Simulation summary

At the GGA-PBEsol level, wurtzite Al0.75Sc0.25N with 16.7% Ga on the cation sublattice ((0001) film at 0% biaxial strain, one quasi-random Al28Sc12Ga8N48 cell, single domain) (remark: not checked against measurements) shows a piezoelectric stress constant e33 of 2.09 C m⁻², a piezoelectric stress constant e31 of -0.69 C m⁻², a piezoelectric stress constant e15 of -0.29 C m⁻² and an effective thin-film piezoelectric coefficient e31,f of -1.77 C m⁻².
According to r²SCAN, polar orthorhombic (Pca21) Hf0.5Zr0.5O2 with Mg on 3.12% of the cation sites and compensating vacancies on 1.56% of the O sites ((001) film at +1% biaxial strain, one quasi-random Zr16Hf15MgO63 cell, single domain, axis 1 the long one and 3 along the polarization as counted from fluorite) (remark: not checked against measurements) has a piezoelectric stress constant e33 of -1.56 C m⁻², a piezoelectric stress constant e31 of -2.39 C m⁻², a piezoelectric stress constant e32 of -1.74 C m⁻², a piezoelectric stress constant e15 of -0.43 C m⁻² and a piezoelectric stress constant e24 of 0.57 C m⁻².
According to DFT-LDA, wurtzite-type AlN containing O at 6.25% of anion sites and charge-balancing cation vacancies at 2.08% of cation sites ((0001) film at +1% biaxial strain, Al47N45O3 cell, single domain) (remark: not checked against measurements) has a piezoelectric stress constant e33 of 1.82 C m⁻², a piezoelectric stress constant e31 of -0.68 C m⁻², a piezoelectric stress constant e15 of -0.30 C m⁻² and an effective thin-film piezoelectric coefficient e31,f of -1.30 C m⁻².
At the r²SCAN level, polar orthorhombic (Pca21) ZrO2 with La on 6.25% of the cation sites and Ta on 6.25% of the cation sites (stress-free, one quasi-random Zr28La2Ta2O64 cell, single domain, axis 1 the long one and 3 along the polarization as counted from fluorite) (remark: not checked against measurements) shows a piezoelectric stress constant e33 of -1.72 C m⁻², a piezoelectric stress constant e31 of -2.32 C m⁻², a piezoelectric stress constant e32 of -1.89 C m⁻², a piezoelectric stress constant e15 of -0.34 C m⁻² and a piezoelectric stress constant e24 of 0.77 C m⁻².
According to DFT-LDA, La,Ti-codoped polar orthorhombic (Pca2_1) HfO2 with La on 12.5% and Ti on 6.25% of the cation sites and compensating vacancies on 3.12% of the O sites (stress-free, one quasi-random Hf26La4Ti2O62 cell, single domain, axis 1 the long one and 3 along the polarization as counted from fluorite) (remark: not checked against measurements; the polar phase is strongly distorted; functionals disagree widely) has a piezoelectric stress constant e33 of -0.56 C m⁻².
At the GGA-PBEsol level, wurtzite AlN with 16.7% Ga on the cation sublattice (stress-free, one quasi-random Al40Ga8N48 cell, single domain) (remark: not checked against measurements) shows a piezoelectric stress constant e33 of 1.39 C m⁻², a piezoelectric stress constant e31 of -0.60 C m⁻², a piezoelectric stress constant e15 of -0.35 C m⁻² and an effective thin-film piezoelectric coefficient e31,f of -0.99 C m⁻².